Relaxed structures from a DFT study of O on Si's site at the coherent twin boundary on (111) in Si (Fd-3m)

They can include metastable forms and reference structures, such as a clean host or a free molecule. Learned potentials proposed many of the starting structures, and made any amorphous part.

A guest at one site (OSi287), relaxed in r2SCAN:
288
Lattice="11.5496 -6.6682 0 0 13.3363 0 0 0 37.7546" pbc="T T T"
Si 9.67 -3.362 0.015
Si 0.041 -0.011 0.01
Si 0.046 6.642 0.015
Si 3.879 6.638 0.01
Si 7.727 6.633 0.002
Si 1.969 9.996 0.002
Si 2.044 3.265 0.223
Si 7.769 -0.04 2.343
Si 4.12 0.179 2.255
Si 5.754 3.01 2.255
Si 9.669 3.335 2.339
Si 5.796 9.963 2.339
Si 9.628 -3.373 2.365
Si 0.039 0.011 2.366
Si 7.652 6.545 2.357
Si 3.86 6.628 2.366
Si 0.035 6.684 2.365
Si 2.008 10.104 2.357
O 4.634 1.769 2.509
Si 2.027 3.275 2.689
Si 5.844 -1.151 3.117
Si 9.668 -1.137 3.139
Si 2.077 -0.928 3.115
Si 7.768 2.182 3.117
Si 5.692 5.333 3.115
Si 9.647 5.55 3.134
Si 7.687 8.811 3.133
Si 0.062 8.941 3.133
Si 3.867 8.875 3.134
Si 11.547 -4.454 3.191
Si 1.93 5.563 3.191
Si 3.582 2.377 5.27
Si 11.453 -4.437 5.533
Si 1.911 -1.055 5.469
Si 5.73 -1.062 5.461
Si 9.592 -1.093 5.492
Si 7.634 2.236 5.461
Si 11.499 2.272 5.485
Si 5.719 5.54 5.469
Si 1.869 5.635 5.533
Si 9.582 5.579 5.488
Si 3.809 8.917 5.488
Si 7.632 8.909 5.485
Si 5.594 1.216 6.092
Si 3.819 -2.189 6.258
Si 7.649 -2.187 6.258
Si 11.508 -2.199 6.287
Si 9.569 1.138 6.258
Si 1.851 1.157 6.273
Si 3.773 4.487 6.273
Si 7.656 4.455 6.258
Si 11.525 4.495 6.254
Si 1.867 7.846 6.294
Si 5.719 7.776 6.254
Si 9.538 7.796 6.295
Si 5.677 1.167 8.507
Si 3.813 -2.197 8.614
Si 7.653 -2.196 8.611
Si 11.505 -2.198 8.637
Si 1.881 1.145 8.629
Si 9.577 1.137 8.611
Si 3.798 4.466 8.629
Si 7.658 4.463 8.614
Si 11.517 4.478 8.613
Si 1.877 7.818 8.641
Si 5.729 7.79 8.613
Si 9.567 7.801 8.641
Si 7.617 0.047 9.344
Si 11.504 -6.64 9.41
Si 9.576 -3.305 9.416
Si 3.809 0.031 9.391
Si 11.5 0.027 9.416
Si 1.879 3.36 9.425
Si 5.727 3.354 9.391
Si 9.589 3.36 9.399
Si 3.802 6.693 9.41
Si 7.649 6.681 9.418
Si 1.888 10.039 9.418
Si 5.734 10.019 9.399
Si 7.647 0.03 11.742
Si 11.514 -6.646 11.788
Si 9.586 -3.312 11.79
Si 3.818 0.024 11.773
Si 11.51 0.022 11.79
Si 5.738 3.349 11.773
Si 1.889 3.355 11.797
Si 9.593 3.356 11.778
Si 3.812 6.687 11.788
Si 7.66 6.683 11.792
Si 1.892 10.028 11.792
Si 5.74 10.018 11.778
Si 3.821 -2.2 12.571
Si 7.66 -2.192 12.559
Si 11.512 -2.202 12.58
Si 1.893 1.128 12.575
Si 5.738 1.132 12.57
Si 9.577 1.13 12.559
Si 3.818 4.464 12.575
Si 7.664 4.458 12.571
Si 11.515 4.467 12.577
Si 1.889 7.802 12.576
Si 5.738 7.798 12.577
Si 9.587 7.799 12.576
Si 9.597 -5.541 14.932
Si 3.826 -2.205 14.929
Si 7.671 -2.201 14.92
Si 11.522 -2.207 14.934
Si 1.9 1.125 14.932
Si 5.748 1.126 14.929
Si 9.591 1.125 14.92
Si 3.826 4.46 14.932
Si 7.672 4.457 14.929
Si 11.522 4.461 14.932
Si 1.898 7.795 14.932
Si 5.747 7.795 14.932
Si 7.673 -4.426 15.712
Si 11.524 -4.432 15.717
Si 1.9 -1.098 15.718
Si 5.75 -1.095 15.718
Si 9.597 -1.096 15.715
Si 3.825 2.237 15.717
Si 7.673 2.236 15.718
Si 11.519 2.235 15.712
Si 1.9 5.571 15.717
Si 5.751 5.571 15.718
Si 9.597 5.571 15.717
Si 3.824 8.907 15.717
Si 7.682 -4.433 18.072
Si 11.533 -4.436 18.076
Si 1.908 -1.102 18.076
Si 5.758 -1.101 18.077
Si 9.606 -1.101 18.074
Si 3.833 2.232 18.076
Si 7.682 2.232 18.077
Si 11.53 2.231 18.072
Si 1.908 5.567 18.076
Si 5.759 5.567 18.076
Si 9.606 5.566 18.076
Si 3.832 8.902 18.076
Si 11.533 -6.66 18.863
Si 5.759 -3.324 18.863
Si 9.608 -3.324 18.862
Si 3.834 0.009 18.864
Si 7.684 0.009 18.865
Si 11.533 0.009 18.861
Si 1.909 3.343 18.863
Si 5.759 3.343 18.864
Si 9.608 3.343 18.863
Si 3.834 6.678 18.863
Si 7.684 6.679 18.862
Si 1.907 10.01 18.862
Si 11.542 -6.665 21.222
Si 5.768 -3.33 21.223
Si 9.617 -3.33 21.221
Si 3.843 0.004 21.223
Si 7.692 0.004 21.224
Si 11.542 0.004 21.221
Si 1.918 3.338 21.222
Si 5.768 3.338 21.223
Si 9.617 3.338 21.223
Si 3.843 6.673 21.222
Si 7.692 6.673 21.222
Si 1.917 10.006 21.222
Si 9.619 -5.553 22.008
Si 3.843 -2.22 22.01
Si 7.694 -2.22 22.01
Si 11.543 -2.219 22.008
Si 1.918 1.115 22.009
Si 5.768 1.115 22.011
Si 9.619 1.115 22.01
Si 3.843 4.449 22.009
Si 7.694 4.449 22.01
Si 11.543 4.449 22.01
Si 1.918 7.782 22.008
Si 5.769 7.783 22.01
Si 9.628 -5.558 24.367
Si 3.853 -2.224 24.37
Si 7.703 -2.225 24.37
Si 1.927 1.11 24.368
Si 5.778 1.11 24.37
Si 9.628 1.11 24.37
Si 0.003 4.444 24.367
Si 3.852 4.444 24.368
Si 7.703 4.444 24.37
Si 1.928 7.777 24.367
Si 5.778 7.778 24.369
Si 0.003 11.112 24.369
Si 7.705 -4.449 25.156
Si 1.928 -1.113 25.155
Si 5.78 -1.114 25.157
Si 9.63 -1.114 25.155
Si 0.004 2.221 25.155
Si 3.853 2.221 25.155
Si 7.704 2.219 25.157
Si 1.928 5.554 25.155
Si 5.778 5.554 25.155
Si 9.629 5.556 25.155
Si 0.005 8.888 25.156
Si 3.853 8.888 25.155
Si 7.715 -4.454 27.513
Si 1.938 -1.117 27.512
Si 5.79 -1.119 27.515
Si 9.641 -1.12 27.512
Si 0.013 2.216 27.512
Si 3.862 2.216 27.513
Si 7.714 2.214 27.515
Si 1.937 5.549 27.512
Si 5.787 5.549 27.512
Si 9.638 5.552 27.513
Si 0.015 8.883 27.513
Si 3.861 8.882 27.513
Si 9.639 -3.342 28.306
Si 0.015 -0.006 28.305
Si 3.864 -0.008 28.302
Si 7.72 -0.011 28.307
Si 1.937 3.327 28.304
Si 5.789 3.325 28.302
Si 9.642 3.328 28.298
Si 0.014 6.66 28.306
Si 3.862 6.658 28.305
Si 7.712 6.658 28.305
Si 1.939 9.997 28.305
Si 5.789 9.991 28.298
Si 9.651 -3.35 30.685
Si 0.026 -0.009 30.684
Si 3.876 -0.013 30.679
Si 7.736 -0.021 30.687
Si 1.946 3.322 30.682
Si 5.799 3.318 30.679
Si 9.655 3.323 30.673
Si 0.026 6.653 30.685
Si 3.87 6.65 30.684
Si 7.72 6.651 30.684
Si 1.95 9.993 30.684
Si 5.799 9.981 30.673
Si 1.952 -1.119 31.477
Si 5.804 -1.133 31.455
Si 9.664 -1.134 31.493
Si 0.026 2.212 31.482
Si 3.873 2.21 31.468
Si 7.733 2.209 31.455
Si 1.948 5.54 31.482
Si 5.795 5.538 31.477
Si 9.652 5.544 31.467
Si 0.028 8.878 31.47
Si 3.874 8.874 31.467
Si 7.725 8.874 31.47
Si 1.96 -1.118 33.837
Si 5.815 -1.142 33.805
Si 0.034 2.207 33.843
Si 3.881 2.205 33.823
Si 7.746 2.203 33.805
Si 1.956 5.535 33.843
Si 5.798 5.529 33.837
Si 9.659 5.541 33.822
Si 0.037 8.875 33.827
Si 3.881 8.869 33.822
Si 7.732 8.867 33.827
Si 9.683 -1.145 33.861
Si 3.888 -2.243 34.598
Si 7.739 -2.247 34.61
Si 1.96 1.108 34.636
Si 5.822 1.084 34.557
Si 9.666 1.09 34.61
Si 3.871 4.417 34.636
Si 7.736 4.423 34.598
Si 1.959 7.763 34.62
Si 5.805 7.755 34.611
Si 9.656 7.758 34.62
Si 0.036 11.1 34.611
Si 0.064 4.408 34.685
Si 5.832 1.078 36.894
Si 7.747 -2.25 36.965
Si 1.974 1.107 37.004
Si 9.672 1.083 36.965
Si 3.877 4.405 37.004
Si 7.755 4.422 36.952
Si 5.805 7.744 36.967
Si 1.963 7.763 36.981
Si 9.657 7.754 36.981
Si 0.045 11.105 36.967
Si 3.897 11.077 36.952
Si 0.101 4.387 37.079
Si 3.915 -0.027 37.688
Si 7.742 -0.025 37.738
Si 5.83 3.291 37.688
Si 9.675 3.313 37.743
Si 5.818 9.969 37.742

A guest at one site (OSi287), relaxed in r2SCAN:
288
Lattice="11.5496 -6.6682 0 0 13.3363 0 0 0 37.7546" pbc="T T T"
Si 11.534 -6.651 -0.003
Si 5.743 -3.309 -0.002
Si 9.587 3.349 -0.002
Si 1.867 3.367 0.018
Si 3.827 6.673 -0.003
Si 7.662 6.673 0.002
Si 1.902 10.031 0.002
Si 3.835 0.113 0.105
Si 5.669 3.291 0.105
Si 5.745 -3.317 2.348
Si 9.595 -3.348 2.338
Si 11.546 0.031 2.338
Si 1.952 3.319 2.348
Si 9.595 3.352 2.348
Si 11.541 -6.636 2.351
Si 7.715 -0.009 2.353
Si 7.638 6.614 2.351
Si 3.818 6.659 2.351
Si 1.942 10.081 2.351
Si 3.947 0.245 2.504
Si 5.611 3.127 2.504
Si 5.787 -1.089 3.148
Si 9.635 -1.118 3.123
Si 1.976 -0.987 3.14
Si 7.686 2.202 3.148
Si 0.004 2.262 3.092
Si 11.547 2.268 3.124
Si 5.692 5.449 3.14
Si 1.892 5.534 3.092
Si 9.612 5.569 3.126
Si 3.834 8.895 3.126
Si 7.658 8.869 3.125
O 4.461 1.87 3.394
Si 3.983 2.145 5.2
Si 0.023 2.218 5.441
Si 1.94 5.539 5.441
Si 5.814 -1.139 5.494
Si 9.648 -1.125 5.478
Si 7.743 2.202 5.494
Si 5.788 5.549 5.48
Si 9.637 5.545 5.479
Si 0.027 8.881 5.475
Si 3.866 8.885 5.479
Si 7.721 8.871 5.475
Si 1.938 12.216 5.479
Si 2.006 1.133 6.127
Si 3.871 4.364 6.127
Si 5.816 1.088 6.241
Si 9.657 -5.568 6.252
Si 3.869 -2.229 6.26
Si 7.734 -2.249 6.269
Si 9.665 1.095 6.269
Si 0.025 4.43 6.252
Si 7.715 4.431 6.26
Si 1.95 7.757 6.252
Si 5.793 7.772 6.259
Si 0.015 11.101 6.259
Si 1.984 1.126 8.526
Si 3.866 4.386 8.526
Si 9.649 -5.566 8.604
Si 3.868 -2.234 8.611
Si 7.721 -2.24 8.619
Si 5.787 1.103 8.6
Si 9.65 1.101 8.619
Si 0.019 4.434 8.605
Si 7.717 4.434 8.611
Si 1.944 7.762 8.604
Si 5.793 7.764 8.609
Si 0.022 11.104 8.609
Si 9.648 -3.346 9.402
Si 0.049 0.006 9.351
Si 3.867 -0.006 9.385
Si 7.717 -0.01 9.389
Si 1.948 3.32 9.377
Si 5.788 3.322 9.385
Si 9.644 3.327 9.401
Si 3.869 6.622 9.352
Si 0.022 6.653 9.402
Si 7.723 6.657 9.396
Si 1.946 9.986 9.396
Si 5.79 9.988 9.401
Si 0.029 0 11.743
Si 3.864 6.643 11.743
Si 9.64 -3.342 11.777
Si 3.861 -0.005 11.765
Si 7.711 -0.007 11.769
Si 1.943 3.323 11.759
Si 5.784 3.326 11.765
Si 9.639 3.328 11.776
Si 0.014 6.658 11.777
Si 7.717 6.661 11.772
Si 1.939 9.99 11.772
Si 5.787 9.992 11.776
Si 9.647 -5.568 12.553
Si 3.861 -2.229 12.56
Si 7.712 -2.23 12.562
Si 1.94 1.106 12.56
Si 5.786 1.104 12.558
Si 9.637 1.103 12.562
Si 0.018 4.434 12.56
Si 3.861 4.434 12.56
Si 7.71 4.437 12.56
Si 1.945 7.764 12.553
Si 5.782 7.764 12.552
Si 0.016 11.113 12.552
Si 9.637 -5.565 14.913
Si 3.858 -2.226 14.918
Si 7.708 -2.227 14.919
Si 1.933 1.107 14.918
Si 5.782 1.107 14.917
Si 9.632 1.106 14.919
Si 0.011 4.439 14.918
Si 3.857 4.44 14.918
Si 7.706 4.44 14.918
Si 1.938 7.772 14.913
Si 5.78 7.771 14.912
Si 0.009 11.113 14.912
Si 1.932 -1.115 15.706
Si 5.782 -1.115 15.706
Si 9.634 -1.117 15.705
Si 0.008 2.217 15.707
Si 3.857 2.218 15.706
Si 7.706 2.218 15.706
Si 1.933 5.552 15.707
Si 5.781 5.552 15.706
Si 9.632 5.551 15.704
Si 0.01 8.888 15.697
Si 3.858 8.887 15.704
Si 7.707 8.883 15.697
Si 1.927 -1.112 18.066
Si 5.777 -1.112 18.066
Si 9.628 -1.113 18.065
Si 0.002 2.221 18.067
Si 3.852 2.222 18.066
Si 7.701 2.221 18.066
Si 1.927 5.556 18.067
Si 5.776 5.556 18.066
Si 9.627 5.555 18.064
Si 0.003 8.89 18.06
Si 3.852 8.89 18.064
Si 7.702 8.888 18.06
Si 5.777 -3.335 18.852
Si 9.625 -3.336 18.853
Si 0.001 -0.001 18.854
Si 3.851 -0.001 18.855
Si 7.701 -0.001 18.854
Si 1.926 3.333 18.855
Si 5.776 3.333 18.855
Si 9.627 3.333 18.852
Si 0.001 6.668 18.853
Si 3.851 6.668 18.854
Si 7.701 6.667 18.853
Si 1.926 10.001 18.853
Si 11.545 -6.666 21.214
Si 5.771 -3.332 21.213
Si 9.62 -3.332 21.214
Si 3.846 0.002 21.215
Si 7.696 0.002 21.214
Si 11.546 0.003 21.214
Si 1.921 3.337 21.215
Si 5.771 3.337 21.215
Si 9.621 3.336 21.213
Si 3.846 6.671 21.214
Si 7.696 6.671 21.213
Si 1.921 10.004 21.213
Si 9.619 -5.554 22.003
Si 3.845 -2.22 22.002
Si 7.695 -2.22 22.003
Si 11.544 -2.22 22.003
Si 1.92 1.114 22.003
Si 5.77 1.114 22.003
Si 9.62 1.114 22.003
Si 3.845 4.449 22.003
Si 7.695 4.449 22.002
Si 11.545 4.448 22.002
Si 1.92 7.782 22.003
Si 5.77 7.782 22.002
Si 9.615 -5.551 24.363
Si 3.839 -2.217 24.363
Si 7.69 -2.217 24.363
Si 11.54 -2.217 24.365
Si 1.915 1.117 24.363
Si 5.765 1.117 24.363
Si 9.615 1.117 24.363
Si 3.84 4.452 24.363
Si 7.689 4.452 24.363
Si 11.539 4.451 24.363
Si 1.915 7.786 24.363
Si 5.765 7.786 24.363
Si 5.763 -1.105 25.15
Si 7.689 2.23 25.15
Si 7.689 -4.439 25.152
Si 11.539 -4.44 25.152
Si 1.913 -1.105 25.152
Si 9.614 -1.105 25.151
Si 3.839 2.229 25.15
Si 11.539 2.229 25.152
Si 1.915 5.564 25.152
Si 5.763 5.564 25.152
Si 9.614 5.563 25.151
Si 3.839 8.897 25.151
Si 7.684 -4.437 27.51
Si 11.534 -4.438 27.511
Si 1.907 -1.102 27.511
Si 5.758 -1.102 27.508
Si 9.609 -1.102 27.51
Si 3.834 2.232 27.508
Si 7.684 2.233 27.508
Si 11.535 2.232 27.51
Si 1.911 5.567 27.511
Si 5.758 5.568 27.511
Si 9.609 5.566 27.509
Si 3.835 8.901 27.509
Si 5.758 -3.324 28.301
Si 9.609 -3.325 28.3
Si 3.832 0.01 28.298
Si 7.681 0.011 28.298
Si 11.534 0.01 28.3
Si 1.908 3.344 28.301
Si 5.758 3.345 28.298
Si 9.608 3.344 28.3
Si 3.834 6.681 28.308
Si 7.684 6.676 28.302
Si 11.53 6.676 28.308
Si 1.91 10.012 28.302
Si 5.753 -3.32 30.679
Si 9.604 -3.323 30.678
Si 3.826 0.013 30.676
Si 7.674 0.015 30.677
Si 11.529 0.012 30.678
Si 1.903 3.347 30.68
Si 5.751 3.349 30.676
Si 9.602 3.346 30.679
Si 3.829 6.689 30.691
Si 7.676 6.679 30.681
Si 11.521 6.676 30.691
Si 1.904 10.017 30.681
Si 7.678 -4.433 31.468
Si 11.528 -4.434 31.474
Si 1.903 -1.098 31.474
Si 5.749 -1.097 31.469
Si 9.6 -1.097 31.461
Si 3.828 2.236 31.466
Si 7.675 2.238 31.469
Si 11.528 2.236 31.468
Si 1.905 5.57 31.474
Si 5.752 5.57 31.474
Si 9.592 5.563 31.486
Si 3.828 8.916 31.486
Si 11.524 -4.432 33.832
Si 1.897 -1.091 33.833
Si 5.746 -1.094 33.827
Si 9.595 -1.094 33.814
Si 3.823 2.238 33.823
Si 7.67 2.239 33.826
Si 11.525 2.238 33.824
Si 1.901 5.572 33.832
Si 5.743 5.571 33.833
Si 7.674 8.904 33.824
Si 9.579 5.558 33.851
Si 3.825 8.93 33.851
Si 7.672 -2.207 34.604
Si 11.516 -2.204 34.603
Si 1.904 1.128 34.621
Si 5.747 1.127 34.608
Si 9.597 1.127 34.604
Si 3.825 4.455 34.621
Si 11.52 4.46 34.613
Si 1.903 7.799 34.614
Si 5.748 7.798 34.613
Si 9.596 7.789 34.614
Si 3.822 -2.174 34.656
Si 7.644 4.445 34.656
Si 7.671 -2.21 36.96
Si 11.509 -2.2 36.956
Si 3.82 -2.145 37.039
Si 5.755 1.123 36.965
Si 9.599 1.129 36.96
Si 1.902 1.153 36.981
Si 3.802 4.443 36.981
Si 7.617 4.432 37.039
Si 11.517 4.463 36.969
Si 1.907 7.801 36.971
Si 5.743 7.798 36.969
Si 9.597 7.783 36.971
Si 9.592 -3.324 37.742
Si 11.524 0.022 37.742
Si 7.682 0.01 37.75

A guest at one site (OSi287), relaxed in r2SCAN:
288
Lattice="11.5496 -6.6682 0 0 13.3363 0 0 0 37.7546" pbc="T T T"
Si 5.775 -3.28 0.001
Si 0.009 0.043 -0.002
Si 7.691 0.043 -0.002
Si 1.925 10.056 0.001
Si 3.85 0.154 0.208
Si 5.806 -3.324 2.349
Si 9.714 -3.314 2.345
Si 11.54 0.022 2.329
Si 2.151 3.427 2.282
Si 5.549 3.427 2.282
Si 9.535 3.354 2.345
Si 3.85 6.736 2.331
Si 7.709 6.692 2.33
Si 1.896 10.01 2.35
Si 0.016 0.031 2.353
Si 7.684 0.031 2.353
Si 3.85 0.063 2.665
Si 7.755 -4.432 3.127
Si 9.626 -1.091 3.127
Si 11.494 2.234 3.127
Si 0.177 2.265 3.105
Si 7.523 2.265 3.106
Si 1.941 5.601 3.099
Si 5.759 5.601 3.099
Si 9.623 5.577 3.127
Si 3.85 8.931 3.129
Si 5.808 -1.13 3.17
Si 1.892 12.205 3.17
O 3.85 1.364 3.738
Si 3.85 1.917 5.331
Si 1.942 5.505 5.448
Si 5.757 5.505 5.448
Si 5.813 -1.184 5.519
Si 9.626 -1.151 5.482
Si 0.027 2.195 5.462
Si 7.673 2.195 5.462
Si 11.538 2.165 5.479
Si 9.623 5.517 5.482
Si 7.711 8.834 5.479
Si 3.85 8.862 5.482
Si 1.887 12.152 5.519
Si 3.85 4.257 6.078
Si 9.603 1.073 6.249
Si 1.932 7.726 6.249
Si 5.768 7.726 6.249
Si 9.646 7.741 6.249
Si 7.726 -2.295 6.287
Si 1.9 1.034 6.289
Si 5.8 1.034 6.289
Si 0.013 4.413 6.253
Si 7.687 4.413 6.253
Si 11.524 4.373 6.286
Si 3.85 11.076 6.276
Si 3.849 4.338 8.493
Si 7.708 -2.276 8.634
Si 1.924 1.065 8.636
Si 5.775 1.065 8.636
Si 9.613 1.073 8.609
Si 0.004 4.409 8.609
Si 7.695 4.409 8.609
Si 11.541 4.392 8.634
Si 1.927 7.732 8.603
Si 5.771 7.732 8.603
Si 9.635 7.742 8.609
Si 3.85 11.073 8.627
Si 3.85 6.576 9.338
Si 9.637 -3.377 9.412
Si 3.85 -0.043 9.418
Si 7.702 -0.049 9.412
Si 11.546 -0.036 9.394
Si 1.931 3.294 9.388
Si 5.768 3.294 9.388
Si 9.612 3.291 9.412
Si 7.703 6.632 9.394
Si 11.547 6.619 9.412
Si 1.927 9.953 9.407
Si 5.772 9.953 9.407
Si 3.85 6.614 11.735
Si 9.631 -3.368 11.786
Si 3.85 -0.034 11.791
Si 7.7 -0.036 11.787
Si 11.547 -0.03 11.773
Si 1.93 3.304 11.769
Si 5.769 3.304 11.769
Si 9.618 3.3 11.786
Si 7.702 6.638 11.773
Si 1.925 9.965 11.782
Si 5.774 9.965 11.782
Si -0.001 13.301 11.786
Si 7.7 -2.259 12.571
Si 1.923 1.083 12.569
Si 5.775 1.083 12.569
Si 9.624 1.078 12.573
Si 0.005 4.416 12.566
Si 3.849 4.412 12.567
Si 7.693 4.416 12.566
Si 11.548 4.409 12.571
Si 1.933 7.737 12.553
Si 5.766 7.737 12.553
Si 9.625 7.746 12.573
Si 3.849 11.079 12.573
Si 7.7 -2.248 14.927
Si 1.924 1.09 14.926
Si 5.775 1.09 14.926
Si 9.625 1.087 14.928
Si 0.003 4.423 14.923
Si 3.85 4.423 14.925
Si 7.697 4.423 14.923
Si 1.93 7.751 14.914
Si 5.77 7.751 14.914
Si 9.624 7.755 14.928
Si 0 11.088 14.927
Si 3.85 11.089 14.928
Si 5.775 -1.133 15.711
Si 9.625 -1.135 15.712
Si -0.001 2.202 15.712
Si 3.85 2.202 15.712
Si 7.7 2.202 15.712
Si 1.926 5.535 15.712
Si 5.773 5.535 15.712
Si 9.623 5.533 15.712
Si 0.004 8.865 15.707
Si 3.85 8.866 15.709
Si 7.695 8.865 15.707
Si 1.924 12.204 15.711
Si 5.775 -1.123 18.07
Si 9.625 -1.125 18.07
Si -0.001 2.211 18.071
Si 3.85 2.211 18.071
Si 7.7 2.211 18.071
Si 1.925 5.545 18.071
Si 5.774 5.544 18.071
Si 9.624 5.543 18.07
Si 0.002 8.876 18.068
Si 3.85 8.877 18.068
Si 7.697 8.876 18.068
Si 1.925 12.213 18.07
Si 9.623 -3.347 18.856
Si 3.85 -0.011 18.857
Si 7.7 -0.011 18.857
Si 1.924 3.323 18.858
Si 5.775 3.323 18.858
Si 9.626 3.322 18.856
Si 0 6.656 18.858
Si 3.85 6.657 18.859
Si 7.699 6.656 18.858
Si 1.925 9.991 18.856
Si 5.774 9.991 18.856
Si -0.001 13.325 18.857
Si 9.624 -3.336 21.216
Si 3.85 -0.001 21.216
Si 7.7 -0.001 21.216
Si 1.925 3.333 21.217
Si 5.775 3.333 21.217
Si 9.625 3.332 21.216
Si 0 6.666 21.217
Si 3.85 6.667 21.218
Si 7.7 6.666 21.217
Si 1.925 10 21.215
Si 5.774 10 21.215
Si 0 13.335 21.216
Si 9.624 -5.557 22.004
Si 3.85 -2.223 22.003
Si 7.699 -2.223 22.002
Si 1.925 1.111 22.003
Si 5.775 1.111 22.003
Si 9.625 1.111 22.004
Si -0.001 4.445 22.004
Si 3.85 4.445 22.005
Si 7.7 4.445 22.004
Si 1.925 7.779 22.004
Si 5.775 7.779 22.004
Si 0 11.113 22.002
Si 9.625 -5.547 24.363
Si 3.85 -2.213 24.362
Si 7.699 -2.213 24.361
Si 1.925 1.12 24.362
Si 5.775 1.12 24.362
Si 9.625 1.121 24.363
Si 0 4.455 24.364
Si 3.85 4.455 24.363
Si 7.7 4.455 24.364
Si 1.925 7.789 24.363
Si 5.775 7.789 24.363
Si 0.001 11.123 24.361
Si 7.7 -4.434 25.149
Si 1.925 -1.101 25.149
Si 5.775 -1.101 25.149
Si 9.623 -1.101 25.149
Si 0 2.233 25.149
Si 3.85 2.233 25.149
Si 7.7 2.233 25.149
Si 9.626 5.567 25.149
Si 0 8.903 25.149
Si 3.85 8.903 25.149
Si 1.926 5.568 25.151
Si 5.774 5.568 25.151
Si 7.7 -4.423 27.506
Si 1.926 -1.092 27.506
Si 5.775 -1.092 27.506
Si 9.623 -1.092 27.506
Si 0.001 2.242 27.506
Si 3.85 2.242 27.506
Si 7.699 2.242 27.506
Si 1.927 5.579 27.508
Si 5.774 5.579 27.508
Si 9.627 5.576 27.506
Si 0 8.913 27.506
Si 3.85 8.914 27.506
Si 5.775 -3.312 28.299
Si 9.627 -3.314 28.297
Si 0.003 0.021 28.299
Si 3.85 0.02 28.297
Si 7.697 0.021 28.299
Si 11.547 0.023 28.292
Si 1.926 3.356 28.295
Si 5.774 3.356 28.295
Si 9.623 3.355 28.297
Si 3.85 6.696 28.301
Si 7.702 6.691 28.292
Si 1.925 10.024 28.299
Si 5.775 -3.299 30.678
Si 9.629 -3.303 30.676
Si 0.005 0.031 30.678
Si 3.85 0.029 30.674
Si 7.695 0.031 30.677
Si 11.545 0.035 30.667
Si 1.927 3.367 30.672
Si 5.773 3.367 30.672
Si 9.621 3.365 30.675
Si 3.85 6.715 30.682
Si 7.704 6.703 30.667
Si 1.925 10.038 30.678
Si 7.702 -4.411 31.462
Si 1.929 -1.078 31.475
Si 5.772 -1.078 31.475
Si 9.624 -1.078 31.46
Si 0.006 2.254 31.469
Si 3.85 2.253 31.461
Si 7.694 2.254 31.468
Si 11.548 2.257 31.462
Si 1.922 5.596 31.45
Si 5.778 5.596 31.45
Si 9.626 5.59 31.46
Si 3.85 8.941 31.486
Si 7.703 -4.403 33.818
Si 1.929 -1.068 33.837
Si 5.771 -1.068 33.837
Si 9.623 -1.071 33.816
Si 0.01 2.26 33.828
Si 3.85 2.261 33.816
Si 7.689 2.26 33.827
Si 11.546 2.265 33.818
Si 1.921 5.608 33.8
Si 5.779 5.608 33.8
Si 9.626 5.597 33.816
Si 3.85 8.964 33.854
Si 9.629 -5.516 34.602
Si 7.702 -2.182 34.609
Si 1.936 1.151 34.628
Si 5.763 1.151 34.628
Si 9.62 1.152 34.602
Si 0.004 4.49 34.594
Si 3.85 4.498 34.559
Si 7.696 4.49 34.594
Si 11.548 4.486 34.61
Si 1.924 7.828 34.599
Si 5.775 7.828 34.6
Si 3.85 -2.144 34.681
Si 3.849 4.51 36.898
Si 9.636 -5.512 36.958
Si 7.705 -2.179 36.968
Si 1.942 1.165 36.994
Si 5.757 1.165 36.994
Si 9.612 1.157 36.958
Si 0.001 4.505 36.95
Si 7.698 4.505 36.951
Si 11.544 4.489 36.969
Si 1.927 7.836 36.953
Si 5.772 7.837 36.954
Si 3.85 -2.093 37.074
Si 9.641 -3.291 37.745
Si 11.546 0.055 37.734
Si 1.944 3.404 37.714
Si 5.755 3.404 37.714
Si 9.607 3.377 37.746
Si 3.85 6.718 37.729
Si 7.702 6.723 37.734
